DFT results

Crystal  System  Functional  Remark  Result
amorphous HfO2 with 6.7 OH per nm²  reaction O-H* + Hf(NMe2)4 → O-Hf(NMe2)3* + HNMe2 (Hf(NMe2)4 = tetrakis(dimethylamido)hafnium) at a full inhibitor layer of phenylphosphonic acid (bound by PhPO3H2 + OH* → PC6H5O3* + H* + H2O; 3.3 per nm²), 1.19 nm² cell  optB88-vdW//r2SCAN+rVV10  not checked against measurements; a lower path may exist; one patch of a glass that a learned potential made  energy of the transition state with respect to the separated reactants 1.35 eV; ΔE‡ (from the adsorbed state) 2.64 eV; change in transition-state energy on inhibition, inhibited minus uninhibited, most favourable site on each surface 3.37 eV
bare Ru(0001) surface  reaction Ru(acac)3 → C15H20O6Ru* + H* (by C-H scission; Ru(acac)3 = tris(acetylacetonato)ruthenium), 1.57 nm² supercell  optB88-vdW//r2SCAN+rVV10  r2SCAN+rVV10 missed its lab check on barriers  energy of the transition state with respect to the separated reactants -2.72 eV
bare Cu(111) surface  reaction Mn(EtCp)2 → Mn(EtCp)* + EtCp* (Mn(EtCp)2 = bis(ethylcyclopentadienyl)manganese), 0.88 nm² supercell  RPBE//r2SCAN+rVV10  r2SCAN+rVV10 missed its lab check on barriers; crowded by its periodic images; the gas's spin state is unsure  energy of the transition state with respect to the separated reactants 1.18 eV
non-crystalline SiO2 with 4.1 surface OH groups per square nanometer  reaction [C8H17O3P]H* + MoO2Cl2 → [C8H17O3P]MoO2Cl* + HCl at a full inhibitor layer of octylphosphonic acid (bound by OctPO3H2 + OH* → PC8H18O3* + H2O; 4.1 per nm²), 1.45 nm² supercell  ωB97M-V//r2SCAN+rVV10  not checked against measurements; an unconfirmed saddle; one patch of a glass that a learned potential made; the slab has a lower form  energy of the transition state with respect to the separated reactants 0.26 eV; ΔE‡ (from the adsorbed state) 0.81 eV
clean TiN (100) facet  reaction [C8H17S]* + Ru(tmm)(CO)3 → [C8H17S]Ru(tmm)(CO)2* + CO (Ru(tmm)(CO)3 = tricarbonyl(trimethylenemethane)ruthenium) at a full inhibitor layer of 1-octanethiol (bound by OctSH → C8H17S* + ½ H2; 5.6 per nm²), 1.78 nm² supercell  rev-vdW-DF2//r2SCAN+rVV10  not checked against measurements; a structure isn't fully relaxed; from a constrained structure, not a true saddle  energy of the transition state with respect to the separated reactants 11.71 eV; ΔE‡ (from the adsorbed state) 11.96 eV
W(110) + (2×1)-O(3-fold hollow) at θ = 1/2  reaction Hf(NMe2)4 → Hf(NMe2)3* + NMe2* (Hf(NMe2)4 = tetrakis(dimethylamido)hafnium) at a full inhibitor layer of butanethiol (bound by BuSH → C4H9S* + ½ H2; 5.3 per nm²), 1.70 nm² supercell  r2SCAN+rVV10  not checked against measurements; from a constrained structure, not a true saddle  energy of the transition state with respect to the separated reactants 5.71 eV; ΔE‡ (from the adsorbed state) 6.35 eV